Calculated properties

## Rb₂AgAuBr₆ (I4/mmm)
r2SCAN+rVV10 results
electrons per atom (filled shells, Br 4p): 5.5
band centre from the valence band top (filled shells, Br 4p): -2.38 eV

## Tl₂TcCl₄F₂ (C2/m)
r2SCAN+rVV10 shifted to the HSE06 gap results
refractive index at 589 nm (at 45° from c): 2.01
refractive index at 589 nm (along b): 2.21
refractive index at 589 nm (at 34° from a): 2.28

## Na₂Sn₃Te₆ (C2/m)
r2SCAN+rVV10 results
states at the Fermi level: 0.40 per eV per atom

## Hf₂MoGa (P4/mmm)
DFT (r2SCAN) results
unscreened plasma energy of free electrons: 4.60 eV
least unscreened plasma energy over polarisations: 4.23 eV
lowest plasmon: 17.44 eV
sunlight absorbed by an opaque piece: 46 %
daylight through a 10 nm film: 22 %
width of hyperbolic range: 0.00 eV

## YbMn2O5 (Pbam)
hybrid DFT (HSE06) results
calculated band gap: 2.81 eV

## La6Sn2AsSe3 (C2/m)
r2SCAN+rVV10 results
calculated band gap: 0.00 eV

## Ca₂Cu₃Si (Cm)
DFT (r2SCAN) results
resistivity times mean free path along worst axis: 34.3 ×10⁻¹⁶ Ω m²

## Y2NiAuAl4 (Amm2)
DFT (r2SCAN) results
interband ε2 (0.5 eV): 11
interband ε2 (0.75 eV): 14
interband ε2 (1 eV): 17
interband ε2 (1.25 eV): 25
interband ε2 (1.5 eV): 36
interband ε2 (2 eV): 25

## rock-salt thulium monophosphide
DFT (r2SCAN) results
formation energy: -1.87 eV per atom

## BaMg6In2 (P4/mmm)
DFT (r2SCAN) results
states at the Fermi level: 0.36 per eV per atom

## La₃PI₃ (I4₁32)
r2SCAN+rVV10 results
unscreened plasma energy of free electrons: 1.70 eV
lowest plasmon: 14.48 eV
sunlight absorbed by an opaque piece: 66 %
daylight through a 10 nm film: 76 %
mean interband ε2 from 800 to 2500 nm: 15

## InNb₃S₆ (P6₃/mcm)
DFT (r2SCAN) results
permittivity at 633 nm (ε1): 15
permittivity at 633 nm (ε2): 5.1